Crystal	Space group	Method	Result
Pr2(HPO3)3·H2O	P21/c	r2SCAN meta-GGA	effective electron mass at 22° to the [101] direction 4.7 m_e; electron effective mass along b 11 m_e; m_e* along [10−1] 38 m_e
Ba2Pd5In4	Fmmm	r2SCAN meta-GGA	mean Bader charge on barium atoms 1.29 e; mean Bader charge on palladium atoms -0.72 e; mean Bader charge on indium atoms 0.25 e
tetragonal Ti3VNi12	P4/mmm, tetragonal	r2SCAN meta-GGA	magnetic moment per atom 0.08 μ_B/atom
tetragonal YNbGa	P4/nmm, tetragonal	r2SCAN meta-GGA	density of states at the Fermi energy 0.41 per eV per atom
monoclinic NbMn2Pd8	C2/m, monoclinic	r2SCAN meta-GGA	first-neighbor distance r(Mn–Pd) 2.68 Å; first-neighbor distance r(Nb–Pd) 2.73 Å; closest Pd–Pd contact distance 2.75 Å
Mg6Au5Zn	Immm	r2SCAN meta-GGA	unscreened plasma energy of the conduction electrons 8.02 eV; smallest principal value of unscreened ħω_p 7.76 eV; first (lowest) plasmon energy 8.35 eV; plasmonic figure of merit −ε′/ε″ at 633 nm 2.3; percentage of solar radiation absorbed by an opaque slab 14 %; visible light transmission (VLT) through a 10 nm film 23 %
rhombohedral Sr2RhIrZn6	R-3m, rhombohedral	r2SCAN meta-GGA	DOS(E_F) (with SOC) 0.31 per eV per atom
tetragonal Y2HfPt9	P4/mmm, tetragonal	r2SCAN meta-GGA	N_4d(E_F) of Y in states/(eV·Y atom) 0.14; N_5d(E_F) of Hf in states/(eV·Hf atom) 0.17; N_5d(E_F) of Pt in states/(eV·Pt atom) 0.56
monoclinic MgMnCm2O6	P2_1/c, monoclinic	r²SCAN+U	electric field gradient (EFG) V_zz at magnesium nuclei -0.174 ×10²¹ V/m²; η_Q(Mg) 0.64; magnitude of e²qQ/h at the Mg site 0.839 MHz; highest ν_NQR(Mg) 0.236 MHz; electric field gradient (EFG) V_zz at manganese nuclei 0.69 ×10²¹ V/m²; η_Q(Mn) 0.45
triclinic C14H11NO2	P-1, triclinic	r²SCAN+rVV10 shifted to the HSE06 gap	refractive index for 589 nm light polarised at an angle of 53° to the a-axis 1.54; refractive index for 589 nm light polarised at an angle of 39° to the a-axis 2.04; refractive index for 589 nm light polarised at an angle of 31° to the b-axis 2.25
tetragonal CaMg8Ag4	I4/mmm, tetragonal	r2SCAN meta-GGA	N_3d(E_F) of Ca in states/(eV·Ca atom) 0.94; N_4d(E_F) of Ag in states/(eV·Ag atom) 0.037
monoclinic CuTaF6	C2/m, monoclinic	r²SCAN+rVV10	volume per atom 13.4 A^3/atom
hexagonal Ca2IrGa3	P6_3/mmc, hexagonal	r2SCAN meta-GGA	Ir 5d orbital occupancy per atom 8.2; DOS-weighted average of E − E_F over occupied Ir 5d states -2.49 eV; Ga 4s orbital occupancy per atom 1.2; DOS-weighted average of E − E_F over occupied Ga 4s states -6.45 eV; Ga 4p orbital occupancy per atom 2.6; DOS-weighted average of E − E_F over occupied Ga 4p states -2.92 eV
Rb2Hg2PdBr2Cl6	C2/m	r²SCAN+rVV10	electric field gradient (EFG) V_zz at rubidium nuclei -2.54 ×10²¹ V/m²; η_Q(Rb) 0.33; magnitude of e²qQ/h at the Rb site 8.21 MHz; highest ν_NQR(Rb) 4.18 MHz; electric field gradient (EFG) V_zz at bromine nuclei 46.0 ×10²¹ V/m²; η_Q(Br) 0.15
hexagonal LaAgO2	P6_3/mmc, hexagonal	r²SCAN shifted to the HSE06 gap	ordinary refractive index at 589 nm 2.16; n (E ∥ c, λ = 589 nm) 2.08
monoclinic ordered K0.5Li0.5MgBr3	C2/c, monoclinic	r²SCAN+rVV10 shifted to the HSE06 gap	direct optical absorption onset E_onset at 1 μm⁻¹ 5.38 eV; calculated absorption threshold measured from the band-gap energy 0.10 eV; direct optical absorption onset E_onset at 10 μm⁻¹ 6.39 eV; direct absorption coefficient at 589 nm 0.00 per μm; theoretical maximum power conversion efficiency of a 0.5 μm thick solar cell from direct absorption 0.0 %